crystal	space group	system	method	density of states within about 0.2 eV of the Fermi level [states/eV per atom]
anatase IrO₂	I4₁/amd	-	r2SCAN+D3(BJ)	0.568
ordered Hf₀.₅Zr₀.₅Si	Pmc2₁	(010) surface plane, 10.5 Å thick film	DFT (LDA)	0.660